DFT results

| Compound | Symmetry | Theory | Largest local spin magnetic moment μ$_{spin}$ [μB] |
|---|---|---|---|
| LaCrSeO$_6$ | P-31c | PBE+U | 2.890 |